First-principles data

NbSF₂ (P4/mmm), neutral Nb vacancy (V_Nb), 32-atom cell, chemical potentials of the pure elements by PET-MAD-S 1.6 (machine-learned potential) → defect formation energy 0.89 eV
Li₂TaNbO₆ (R3), neutral Nb vacancy (V_Nb), 40-atom cell, chemical potentials of the pure elements by SCAN (remark: doubtful: it includes the strain energy of another functional's geometry) → defect formation energy 17.70 eV
Pb3C2Ge (P3m1), neutral Pb vacancy (next to 3 C), 24-atom cell, from the pure elements by DFT-PBE → defect formation energy 2.85 eV
ZrTiSe₂Te₂ (P2/m), neutral Zr vacancy (V_Zr), biaxially strained by -0.8% in the (001) plane (ordered-cell indices), supercell of 24 atoms, chemical potentials of the pure elements by DFT (LDA) (remark: doubtful: it includes the strain energy of another functional's geometry) → defect formation energy 4.82 eV